Simulation summary

According to r2SCAN, Ni2CuSn4 (space group R-3m) has a density of 8.331 g/cm³, a mean nearest-neighbour distance of 2.576 Å, an a-axis lattice constant of 4.180 Å, a length of lattice vector c of 25.91 Å and a mean Cu-site bond distance (CN = 8) of 2.684 Å.
According to r2SCAN, fcc In has a density of 7.228 g/cm³, a mean nearest-neighbour distance of 3.341 Å, an a-axis lattice constant of 4.725 Å and a closest interatomic contact involving indium of 3.341 Å. Experimentally, In (face-centred tetragonal, I4/mmm) has a density of 7.31 g/cm³ (293 K).
According to r2SCAN, Pb4HgS5 (space group I4/mmm) has a density of 7.592 g/cm³, a mean nearest-neighbour distance of 2.721 Å, an a-axis lattice constant of 4.221 Å, a length of lattice vector c of 29.20 Å and a mean S-site bond distance (CN = 6) of 2.965 Å.
According to r2SCAN, Cu2InAlSe4 (space group C2) has a density of 5.266 g/cm³ and a mean nearest-neighbour distance of 2.439 Å.
According to r2SCAN+D3(BJ), HfVSn2S8 (space group P3m1) has a density of 4.660 g/cm³, a mean nearest-neighbour distance of 2.512 Å, an a-axis lattice constant of 3.573 Å, a length of lattice vector c of 23.31 Å and a mean V-site bond distance (CN = 6) of 2.434 Å.
According to HSE06, GaAlBAs2P (space group P2_1) has a density of 4.269 g/cm³ and a mean nearest-neighbour distance of 2.242 Å.
According to PBEsol, ZrMnPd6 (space group P4/mmm) has a density of 10.85 g/cm³, a mean nearest-neighbour distance of 2.747 Å, an a-axis lattice constant of 5.534 Å, a length of lattice vector c of 3.921 Å and a mean Zr-site bond distance (CN = 12) of 2.781 Å.
At the r2SCAN level, CaTlSn4 (space group Immm) shows a density of 7.188 g/cm³, a mean nearest-neighbour distance of 3.168 Å, an a-axis lattice constant of 5.432 Å, a b of 6.539 Å, a length of lattice vector c of 9.357 Å and a mean Tl-site bond distance (CN = 10) of 3.461 Å.
At the HSE06 level, Ag3InAl2Se6 (space group I-42d) shows a density of 5.168 g/cm³, a mean nearest-neighbour distance of 2.484 Å, an a-axis lattice constant of 6.053 Å and a length of lattice vector c of 33.90 Å.
At the r2SCAN level, Pd3Al (space group Pm-3m) shows a density of 9.881 g/cm³, a mean nearest-neighbour distance of 2.740 Å, an a-axis lattice constant of 3.875 Å and a mean Al-site bond distance (CN = 12) of 2.740 Å.
At the r2SCAN+D3(BJ) level, C8H6N2O2Te4 (space group P-1) (at 1.5 GPa) shows a density of 3.883 g/cm³, a mean nearest-neighbour distance of 1.367 Å and a d_avg (Te site to first-shell neighbours) of 2.059 Å.
According to PBEsol, Mg2CdBN3 (space group P63/mmc) has a density of 3.717 g/cm³, a mean nearest-neighbour distance of 1.785 Å, an a-axis lattice constant of 3.669 Å, a length of lattice vector c of 16.39 Å and a mean Cd-site bond distance (CN = 3) of 2.118 Å.
According to PBEsol, Fe14AlPb (space group Cmmm) has a density of 8.932 g/cm³, a mean nearest-neighbour distance of 2.429 Å, an a-axis lattice constant of 5.883 Å, a b of 8.034 Å, a length of lattice vector c of 7.993 Å and a mean Pb-site bond distance (CN = 8) of 2.548 Å.
At the r2SCAN level, Pd8AgAu (space group P2/m) shows a density of 12.48 g/cm³, a mean nearest-neighbour distance of 2.766 Å, an a-axis lattice constant of 4.824 Å, a b of 2.789 Å, a length of lattice vector c of 11.54 Å and a β (conventional cell) of 97.93 deg.
According to r2SCAN, Hf3TiNi6 (space group Amm2) has a density of 11.00 g/cm³, a mean nearest-neighbour distance of 2.575 Å, an a-axis lattice constant of 4.528 Å, a b of 4.532 Å, a length of lattice vector c of 13.77 Å and a mean Ni-site bond distance (CN = 10) of 2.662 Å.
According to r2SCAN, AuSnSb (space group P213) (+3% biaxial strain in the (001) plane) has a density of 9.370 g/cm³, a mean nearest-neighbour distance of 2.801 Å, a distance from antimony to the closest atom in its first coordination shell of 2.800 Å, a d_max from Sb to its first coordination shell of 2.909 Å and a perpendicular strain ε⊥ along the (001) normal of -2.270 %.
At the PBEsol level, Nb3IrNi3Si5 (space group R3m) shows a density of 7.278 g/cm³, a mean nearest-neighbour distance of 2.361 Å, an a-axis lattice constant of 3.891 Å, a length of lattice vector c of 41.11 Å and a mean Nb-site bond distance (CN = 10) of 2.717 Å.
At the r2SCAN level, Mn3WO8 (space group P2) (remark: not the ground state) shows a density of 6.495 g/cm³, a mean nearest-neighbour distance of 1.905 Å, an a-axis lattice constant of 4.500 Å, a b of 5.514 Å, a length of lattice vector c of 4.912 Å and a β (conventional cell) of 91.00 deg.
According to PBEsol, BaAu2SnSeO3 (space group P1) has a density of 7.748 g/cm³, a mean nearest-neighbour distance of 2.135 Å, an a-axis lattice constant of 4.453 Å, a b of 6.111 Å, a length of lattice vector c of 6.815 Å and a mean O-site bond distance (CN = 2) of 2.019 Å.
According to r2SCAN, Ga2SiO (space group I-42d) has a density of 4.594 g/cm³, a mean nearest-neighbour distance of 2.147 Å, an a-axis lattice constant of 5.030 Å, a length of lattice vector c of 10.49 Å and a mean Ga-site bond distance (CN = 2) of 2.075 Å.
According to r2SCAN, PtCu (space group Pm-3m) has a density of 16.01 g/cm³, a mean nearest-neighbour distance of 2.593 Å, an a-axis lattice constant of 2.994 Å and a mean Pt-site bond distance (CN = 8) of 2.593 Å. As measured, PtCu (hongshiite, R-3m) has a density of 15.63 g/cm³.
At the r2SCAN level, TaNbWMo (space group P4/nmm) shows a density of 13.71 g/cm³ and a mean nearest-neighbour distance of 2.790 Å. Experiment gives TaNbWMo (bcc, Im-3m) a density of 13.75 g/cm³ (as-cast, near-equiatomic).
According to r2SCAN, Ba2InSnAs (space group P2_1/m) has a density of 5.468 g/cm³, a mean nearest-neighbour distance of 3.021 Å, a b of 4.933 Å, a β (conventional cell) of 93.44 deg and a d_avg (In site to first-shell neighbours) of 2.719 Å.
According to PBEsol, NaZnCoH6 (space group P312) has a density of 3.140 g/cm³, a mean nearest-neighbour distance of 1.639 Å, an a-axis lattice constant of 4.376 Å, a length of lattice vector c of 4.890 Å and a mean Na-site bond distance (CN = 6) of 2.219 Å.